| crystal | symmetry | case | method | result |
|---|---|---|---|---|
| Cd2Mg3S3Se2 | Imm2 | - | r2SCAN+rVV10 | enthalpy of formation -1.27 eV atom⁻¹ |
| Hf₃Si₅C₈ | P3m1 | at the lattice parameters of Ti₃Si₅C₈ | SCAN | calculated band gap 0.88 eV |